vdW-DF-C09 predicts that CuO<sub>3</sub>Sn<sub>2</sub> in P2<sub>1</sub>/m (remark: doubtful: it includes the strain energy of another functional's geometry) has a formation energy from the elements of -1.1 eV/atom.

optPBE-vdW gives CsSbSn in P6<sub>3</sub>mc a formation energy from the elements of -0.4 eV/atom.

DFT (PBEsol) predicts that Sc<sub>4</sub>Te<sub>3</sub>Ti in Pm-3m has a formation energy from the elements of -0.5 eV/atom.

r2SCAN meta-GGA predicts that CrLa<sub>2</sub>P<sub>4</sub>Ru<sub>3</sub> in P-4m2 has a formation energy from the elements of -1.0 eV/atom.

r2SCAN meta-GGA gives O<sub>6</sub>PbSr<sub>2</sub>Zr in P2<sub>1</sub>/c a formation energy from the elements of -2.8 eV/atom.

HSE06 hybrid DFT predicts that HfPdAgAl in P-42m (remark: doubtful: it includes the strain energy of another functional's geometry) has a formation energy from the elements of -0.5 eV/atom.

r2SCAN meta-GGA predicts that AcLi<sub>3</sub>Sb<sub>2</sub> in P-3m1 has a formation energy from the elements of -1.0 eV/atom.

r2SCAN meta-GGA gives Cd<sub>4</sub>PbSe<sub>5</sub> in Imm2 a formation energy from the elements of -0.7 eV/atom.

RPA@r2SCAN gives wurtzite mercury sulfide a formation energy from the elements of -0.2 eV/atom. Experiment gives HgS (cinnabar, P3121) a formation enthalpy of -13.9 kcal/mol (298 K).

r2SCAN+SOC gives Al<sub>4</sub>CuGe<sub>2</sub>Y in R-3m a formation energy from the elements of -0.4 eV/atom.

r2SCAN-L gives GePb<sub>3</sub>Si<sub>10</sub> in R3m (remark: doubtful: it includes the strain energy of another functional's geometry) a formation energy from the elements of 0.3 eV/atom.

PET-OMat-S (machine-learned potential) gives Re<sub>4</sub>SiTi<sub>3</sub> in Pmmm a formation energy from the elements of -0.4 eV/atom.

HSE06+D3(BJ) predicts that NbW3S5Te3 in P3m1 (remark: doubtful: it includes the strain energy of another functional's geometry) has a formation energy from the elements of -0.7 eV/atom.

HSE06 hybrid DFT predicts that Mn<sub>5</sub>Ta<sub>4</sub>V in P4/mmm has a formation energy from the elements of 0.4 eV/atom.

r2SCAN meta-GGA predicts that Ge<sub>3</sub>H<sub>3</sub>S<sub>6</sub>Sc in R3m has a formation energy from the elements of -0.3 eV/atom.

DFT-LDA predicts that Al<sub>3</sub>La<sub>2</sub>Ni<sub>4</sub>Zn in P-4m2 (remark: doubtful: it includes the strain energy of another functional's geometry) has a formation energy from the elements of -0.5 eV/atom.

DFT (PBEsol) gives Co<sub>3</sub>PtV<sub>2</sub> in C2 a formation energy from the elements of -0.2 eV/atom.

DFT-LDA gives HfAuCu4 in F-43m (remark: doubtful: it includes the strain energy of another functional's geometry) a formation energy from the elements of -0.3 eV/atom.

r2SCAN-L gives Pt4Cu3 in R3 (remark: doubtful: it includes the strain energy of another functional's geometry) a formation energy from the elements of -0.1 eV/atom.

SG4 gives PtSe<sub>4</sub>Sn in Imma a formation energy from the elements of -0.4 eV/atom.

r2SCAN meta-GGA predicts that AgNi3Cu2 in P-3m1 has a formation energy from the elements of 0.2 eV/atom.

BLYP predicts that PtPdGeSi in Pm has a formation energy from the elements of -0.4 eV/atom.

DFT-LDA gives InMn<sub>2</sub>Ta in P4/mmm (FM ordering) (remark: doubtful: it includes the strain energy of another functional's geometry) a formation energy from the elements of 0.1 eV/atom.

SG4 gives Hg<sub>2</sub>Pb<sub>2</sub>S<sub>3</sub>Te in Amm2 a formation energy from the elements of -0.2 eV/atom.